Q: What does DFT (r2SCAN) give for a Ga atom (bonded to 5 O; 3.81 Å from the defect) at interstitial H (charge -1; as a hydroxyl; nearest metals In at 2.6 Å, Ga at 2.8 Å, In at 2.9 Å, Ga at 3.0 Å and In at 3.1 Å) in amorphous mixed oxide of indium, gallium and zinc in the atomic proportions 2:3:1 (remark: not checked against measurements; a learned potential made the glass; metals trap two of the electrons, and in HSE06 such forms are almost never as stable as charge +1; includes a lasting rearrangement of the glass; without the cell's charged background, about 0.2 eV higher per unit of positive charge; with the core hole its sign may differ)?
A: The initial-state Ga 1s core-level binding energy shift relative to the Ga average in the defect-free film is 0.02 eV and the initial-state Ga 1s core-level shift (CLS) from the same atom's binding energy in the pristine structure is -0.19 eV.

Q: What does DFT (r2SCAN) give for a Ga atom (bonded to 5 O; 2.71 Å from the defect) at interstitial H (charge -1; as H on metal; nearest metals Ga at 1.5 Å, Ga at 2.6 Å, Ga at 2.6 Å, Ga at 2.7 Å and Ga at 3.4 Å) in Ga2O3 in the amorphous phase (remark: not checked against measurements; a learned potential made the glass; usually not the lowest form at this charge; without the cell's charged background, about 0.2 eV higher per unit of positive charge; with the core hole its sign may differ)?
A: The initial-state Ga 1s core-level binding energy shift relative to the Ga average in the defect-free film is -0.21 eV and the initial-state Ga 1s core-level shift (CLS) from the same atom's binding energy in the pristine structure is -0.07 eV.

Task: estimate the DFT (r2SCAN) result for a Ga atom (bonded to 4 O; to 5 O without the defect; 3.56 Å from the defect) at an O vacancy (charge +2; the missing O was bonded to 1 Ga and 2 Zn; nearest metals Zn at 1.8 Å, Ga at 1.9 Å, Zn at 2.2 Å, Ga at 3.1 Å and Zn at 3.4 Å) in amorphous ternary oxide containing gallium and zinc in a mole ratio of 1 to 2 (remark: not checked against measurements; a learned potential made the glass; includes a lasting rearrangement of the glass; without the cell's charged background, about 0.2 eV higher per unit of positive charge; with the core hole its sign may differ).
Answer: initial-state Ga 1s core-level binding energy shift relative to the Ga average in the defect-free film 0.30 eV and initial-state Ga 1s core-level shift (CLS) from the same atom's binding energy in the pristine structure 0.25 eV

Q: What does DFT (r2SCAN) give for a Ga atom (bonded to 4 O; 3.40 Å from the defect) at an O vacancy holding one H (charge -1; as H on metal; the missing O was bonded to 2 Ga and 2 Zn; nearest metals Zn at 1.8 Å, Zn at 2.2 Å, Ga at 2.7 Å, Ga at 3.1 Å and Ga at 3.4 Å) in amorphous mixed oxide of indium, gallium and zinc in the atomic proportions 1:3:6 (remark: not checked against measurements; a learned potential made the glass; it may ionize in a larger cell; metals trap two of the electrons, and in HSE06 such forms are almost never as stable as charge +1; without the cell's charged background, about 0.2 eV higher per unit of positive charge; with the core hole its sign may differ)?
A: The initial-state Ga 1s core-level binding energy shift relative to the Ga average in the defect-free film is 0.08 eV and the initial-state Ga 1s core-level shift (CLS) from the same atom's binding energy in the pristine structure is -0.09 eV.

Q: What does DFT (r2SCAN) give for a Ga atom (bonded to 5 O; 3.41 Å from the defect) at an O vacancy with one H 3.2 Å away (charge -1; as H on metal; the missing O was bonded to 3 Ga; the metals nearest to the vacant site are Ga at 1.6 Å, In at 1.8 Å, Ga at 2.1 Å, Ga at 3.1 Å and Ga at 3.4 Å) in amorphous ternary oxide containing indium and gallium in a mole ratio of 1 to 5 (remark: not checked against measurements; a learned potential made the glass; metals trap two of the electrons, and in HSE06 such forms are almost never as stable as charge +1; without the cell's charged background, about 0.2 eV higher per unit of positive charge; with the core hole its sign may differ)?
A: The initial-state Ga 1s core-level binding energy shift relative to the Ga average in the defect-free film is 0.17 eV and the initial-state Ga 1s core-level shift (CLS) from the same atom's binding energy in the pristine structure is -0.18 eV.

Task: estimate the DFT (r2SCAN) result for a Ga atom (bonded to 5 O; 2.90 Å from the defect) at an O vacancy (charge +2; the missing O was bonded to 2 In and 1 Ga; nearest metals Ga at 2.0 Å, In at 2.3 Å, In at 2.6 Å, Ga at 2.9 Å and Ga at 3.7 Å) in amorphous ternary oxide containing indium and gallium in a mole ratio of 2 to 1 (remark: not checked against measurements; a learned potential made the glass; without the cell's charged background, about 0.2 eV higher per unit of positive charge; with the core hole its sign may differ).
Answer: initial-state Ga 1s core-level binding energy shift relative to the Ga average in the defect-free film 0.22 eV and initial-state Ga 1s core-level shift (CLS) from the same atom's binding energy in the pristine structure 0.08 eV

Q: What does DFT (r2SCAN) give for a Ga atom (with a share of the trapped electrons; neighbours O at 1.86, 1.87 and 1.91 Å; nearest metal In at 2.60 Å; 4.75 Å from the defect) at interstitial H (charge -1; as a hydroxyl; nearest metals In at 2.4 Å, Ga at 2.6 Å, In at 2.8 Å, Ga at 3.1 Å and Ga at 3.3 Å) in amorphous ternary oxide containing indium and gallium in a mole ratio of 1 to 1 (remark: not checked against measurements; a learned potential made the glass; metals trap two of the electrons, and in HSE06 such forms are almost never as stable as charge +1; without the cell's charged background, about 0.2 eV higher per unit of positive charge; with the core hole its sign may differ)?
A: The initial-state Ga 1s core-level binding energy shift relative to the Ga average in the defect-free film is 0.15 eV and the initial-state Ga 1s core-level shift (CLS) from the same atom's binding energy in the pristine structure is -0.21 eV.

Task: estimate the DFT (r2SCAN) result for a Ga atom (bonded to 4 O; 3.56 Å from the defect) at interstitial H (charge -1; as H on metal; nearest metals Ga at 1.5 Å, Zn at 2.4 Å, Ga at 2.5 Å, Ga at 2.9 Å and Ga at 3.3 Å) in amorphous Ga-Zn oxide (Ga:Zn = 2:1) (remark: not checked against measurements; a learned potential made the glass; usually not the lowest form at this charge; without the cell's charged background, about 0.2 eV higher per unit of positive charge; with the core hole its sign may differ).
Answer: initial-state Ga 1s core-level binding energy shift relative to the Ga average in the defect-free film -0.28 eV and initial-state Ga 1s core-level shift (CLS) from the same atom's binding energy in the pristine structure 0.09 eV

Task: estimate the DFT (r2SCAN) result for a Ga atom (bonded to 6 O; to 5 O without the defect; 2.49 Å from the defect) at interstitial H (charge -1; as a hydroxyl; nearest metals Zn at 2.2 Å, Zn at 2.3 Å, Ga at 2.4 Å, Ga at 2.5 Å and Zn at 2.6 Å) in amorphous ternary oxide containing gallium and zinc in a mole ratio of 1 to 1 (remark: not checked against measurements; a learned potential made the glass; metals trap two of the electrons; includes a lasting rearrangement of the glass; without the cell's charged background, about 0.2 eV higher per unit of positive charge; with the core hole its sign may differ).
Answer: initial-state Ga 1s core-level binding energy shift relative to the Ga average in the defect-free film 0.03 eV and initial-state Ga 1s core-level shift (CLS) from the same atom's binding energy in the pristine structure 0.30 eV

Task: estimate the DFT (r2SCAN) result for a Ga atom (bonded to 4 O; 3.14 Å from the defect) at interstitial H (charge -1; as H on metal; nearest metals Ga at 1.6 Å, Zn at 2.2 Å, Zn at 2.6 Å, Ga at 3.1 Å and Ga at 3.2 Å) in amorphous mixed oxide of indium, gallium and zinc in the atomic proportions 1:2:1 (remark: not checked against measurements; a learned potential made the glass; usually not the lowest form at this charge; includes a lasting rearrangement of the glass; without the cell's charged background, about 0.2 eV higher per unit of positive charge; with the core hole its sign may differ).
Answer: initial-state Ga 1s core-level binding energy shift relative to the Ga average in the defect-free film -0.37 eV and initial-state Ga 1s core-level shift (CLS) from the same atom's binding energy in the pristine structure -0.56 eV

Task: estimate the DFT (r2SCAN) result for a Ga atom (bonded to 4 O; 2.14 Å from the defect) at an O vacancy with one H 2.1 Å away (charge -1; as H on metal; the missing O was bonded to 3 Ga; the metals nearest to the vacant site are Ga at 1.5 Å, Ga at 1.6 Å, Ga at 2.1 Å, Ga at 3.2 Å and Zn at 3.3 Å) in amorphous ternary oxide containing gallium and zinc in a mole ratio of 5 to 1 (remark: not checked against measurements; a learned potential made the glass; metals trap two of the electrons; without the cell's charged background, about 0.2 eV higher per unit of positive charge; with the core hole its sign may differ).
Answer: initial-state Ga 1s core-level binding energy shift relative to the Ga average in the defect-free film -0.37 eV and initial-state Ga 1s core-level shift (CLS) from the same atom's binding energy in the pristine structure -0.19 eV

Q: What does DFT (r2SCAN) give for a Ga atom (neighbours O at 1.84, 1.87 and 1.88 Å; H at 1.61 Å; nearest metal Zn at 3.18 Å; 1.61 Å from the defect) at an O vacancy holding two H (charge 0; as two H on metals; the missing O was bonded to 2 In, 1 Ga and 1 Zn; nearest metals In at 2.0 Å, Ga at 2.3 Å, Zn at 2.6 Å, In at 2.6 Å and Zn at 3.5 Å) in low-density amorphous InGaZnO4 (4.75 g/cm³) (remark: not checked against measurements; a learned potential made the glass; includes a lasting rearrangement of the glass; with the core hole its sign may differ)?
A: The initial-state Ga 1s core-level binding energy shift relative to the Ga average in the defect-free film is 0.38 eV and the initial-state Ga 1s core-level shift (CLS) from the same atom's binding energy in the pristine structure is 0.17 eV.

Task: estimate the DFT (r2SCAN) result for a Ga atom (with a share of the trapped electrons; neighbours O at 1.86, 1.88 and 1.89 Å; nearest metal In at 2.74 Å; 1.31 Å from the defect) at an O vacancy with one H 3.6 Å away (charge -1; as H on metal; the missing O was bonded to 3 In and 1 Ga; the metals nearest to the vacant site are Ga at 1.3 Å, In at 1.7 Å, In at 2.6 Å, In at 2.6 Å and In at 3.7 Å) in amorphous ternary oxide containing indium and gallium in a mole ratio of 3 to 1 (remark: not checked against measurements; a learned potential made the glass; metals trap two of the electrons, and in HSE06 such forms are almost never as stable as charge +1; without the cell's charged background, about 0.2 eV higher per unit of positive charge; with the core hole its sign may differ).
Answer: initial-state Ga 1s core-level binding energy shift relative to the Ga average in the defect-free film 0.51 eV and initial-state Ga 1s core-level shift (CLS) from the same atom's binding energy in the pristine structure 0.41 eV

Task: estimate the DFT (r2SCAN) result for a Ga atom (bonded to 5 O; 2.87 Å from the defect) at an O vacancy holding two H (charge 0; as two H on metals; the missing O was bonded to 1 In, 1 Ga and 1 Zn; nearest metals Zn at 2.1 Å, Ga at 2.2 Å, In at 2.6 Å, Ga at 2.8 Å and Zn at 3.1 Å) in amorphous mixed oxide of indium, gallium and zinc in the atomic proportions 1:4:1 (remark: not checked against measurements; a learned potential made the glass; with the core hole its sign may differ).
Answer: initial-state Ga 1s core-level binding energy shift relative to the Ga average in the defect-free film -0.01 eV and initial-state Ga 1s core-level shift (CLS) from the same atom's binding energy in the pristine structure 0.07 eV

Task: estimate the DFT (r2SCAN) result for a Ga atom (neighbours O at 1.81, 1.85 and 1.87 Å; H at 1.59 Å; nearest metal In at 3.35 Å; 1.59 Å from the defect) at an O vacancy holding one H (charge -1; as H on metal; the missing O was bonded to 3 Ga; nearest metals Ga at 1.6 Å, Ga at 2.1 Å, Ga at 2.9 Å, In at 3.1 Å and In at 3.4 Å) in amorphous ternary oxide containing indium and gallium in a mole ratio of 1 to 2 (remark: not checked against measurements; a learned potential made the glass; metals trap two of the electrons, and in HSE06 such forms are almost never as stable as charge +1; includes a lasting rearrangement of the glass; without the cell's charged background, about 0.2 eV higher per unit of positive charge; with the core hole its sign may differ).
Answer: initial-state Ga 1s core-level binding energy shift relative to the Ga average in the defect-free film 0.01 eV and initial-state Ga 1s core-level shift (CLS) from the same atom's binding energy in the pristine structure 0.20 eV